amorphous In-Ga-Zn oxide (In:Ga:Zn = 2:3:1), O atom (bonded to 2 In and 1 Ga; 3.39 Å from the defect) at an O vacancy (charge +2; the missing O was bonded to 1 In and 2 Ga; nearest metals In at 1.9 Å, Ga at 2.5 Å, Ga at 2.6 Å, Ga at 3.0 Å and Ga at 3.3 Å); HSE06 on r2SCAN geometries (remark: such values missed their lab check; a learned potential made the glass); quadrupole coupling C_Q of ¹⁷O: 5.89 MHz
indium gallium oxide (amorphous, 1 In per 2 Ga), O atom (bonded to 3 Ga; 2.41 Å from the defect) at an O vacancy holding two H (charge 0; as two H on metals; the missing O was bonded to 3 Ga; nearest metals Ga at 1.9 Å, Ga at 2.3 Å, Ga at 2.4 Å, Ga at 2.9 Å and Ga at 3.0 Å); HSE06 on r2SCAN geometries (remark: such values missed their lab check; a learned potential made the glass); quadrupole coupling C_Q of ¹⁷O: 6.03 MHz